DFT-PBEsol predicts that ordered Hg0.5Zn0.5S in Cm (+3% uniaxial strain along [010]) has an electron effective mass of 0.07 mₑ.

PBE+D3(BJ) gives GeS2 in P3221 an electron effective mass of 0.52 mₑ.